Calculated properties

At the HISS level, the C_N-v_Al associate in AlN (net spin 1 μB at charge +3 and 0 μB at charge +2) (remark: it has rearranged away from the named sites; the same atoms are lower as another defect; an unsure charge correction; such values missed their lab check) shows an E(q = +3, R_eq of q = +2) − E(q = +3, R_eq of q = +3) of 1.03 eV, a mean number of phonons emitted (Huang–Rhys factor) on relaxing in charge state +3 from the charge +2 geometry of 22, an effective mode energy in charge state +3, one-dimensional +3/+2 configuration coordinate of 40 meV, an E(q = +2, R_eq of q = +3) − E(q = +2, R_eq of q = +2) of 1.30 eV, a mean number of phonons emitted (Huang–Rhys factor) on relaxing in charge state +2 from the charge +3 geometry of 24 and an effective mode energy in charge state +2, one-dimensional +3/+2 configuration coordinate of 49 meV.
At the r2SCAN on r2SCAN+rVV10 geometries level, a surface Ta atom (bonded to 5 N, and to Cl of the adsorbate; 0.6 Å below the adsorbate-free surface's top heavy atom; one of 5 alike) beside intact adsorbed Si2Cl6 on TaN(100) (cubic, clean, distorted) (coverage 0.65 per nm²) (remark: the thin slab distorts; the surface is metastable, as it has a lower form; partly dissociated, with a bond stretched by over 18%) shows a Bader atomic charge q(Ta) in the electronic ground state of 1.91 e, a q_Bader(Ta) with the core hole (hole charge included) of 1.41 e and a peak-to-peak variation of the initial-state tantalum 4f7/2 shift among like atoms of 0.08 eV.